Computed values

* thermal ALD of Mo on Mo(110) from MoHCp(CO)3, then chd, doses: 10 Pa for 2 s then 100 Pa for 10 s, with 5 s purges, chd: 1,3-cyclohexadiene: a mean-field microkinetic model on RPBE//rev-vdW-DF2 (worse than guessing on published processes) (remark: this model missed its lab check; the model has no sink for the precursor's carbon, so any that stays limits growth; no growth of Mo, with solid C favoured; that may be false, as this functional puts deposition too far uphill) net areal density of Mo atoms added per cycle at 200 °C 0.00 atoms/nm², net areal density of Mo atoms added per cycle at 400 °C 0.00 atoms/nm²